Simulation summary

- substitutional Al on Co sites at the Σ11 (113)[1-10] symmetric tilt grain boundary of fluorite-type CoSi2, area per solute atom of 0.94 nm²: RPBE (remark: not checked against measurements; the fracture surfaces are metastable) change in ideal work of separation per segregant atom, Rice-Wang thermodynamic model, segregant remaining at its as-fractured site (negative if embrittling) -1.05 eV
- HfSiO4 (I41/amd), vacancy of Hf, charge +1, spin 1/2, about C1 symmetry, nucleus: Hf with 8 O at 2.09 to 2.28 Å, 4.56 Å from the atom with the most spin: DD-PBE0 on HSE06 geometries (remark: the state is in doubt) Voronoi atomic spin population ρ 0.000 electrons